Computed values

In3GaAl2As5P (Cm) | HSE | energy of mixing from In3GaAl2As6 and In3GaAl2P6 in the Cm structure -0.207 meV/atom